DFT results

DFT-HSE06 gives rocksalt aluminium phosphide (remark: doubtful: it includes the strain energy of another functional's geometry) an energy relative to zinc blende of 363.6 meV/atom. DFT-HSE06 predicts that WZ aluminum arsenide (remark: doubtful: it includes the strain energy of another functional's geometry) has an energy relative to zinc blende of 5.59 meV/atom. DFT-PBEsol gives wurtzite MgTe (P63mc) an energy relative to zinc blende of -1.42 meV/atom.